Simulation summary

| formula | symmetry | case | functional | result |
|---|---|---|---|---|
| LaNiSi | I41md | - | r2SCAN | density of states within about 0.2 eV of the Fermi energy 0.744 states/eV per atom |
| HfMoN2O2 (110) | C2/m | 11.2 Å thick | r2SCAN | electron affinity χ 4.46 eV |
| InBP2 | P-4m2 | zinc on the indium site, 1 of 8 replaced | PBE | energy of substitution -0.66 eV |
| Pt4GeSi | C2/m | (010) surface, 8.0 Å film | PBEsol | density of states within about 0.2 eV of the Fermi energy 0.517 states/eV per atom |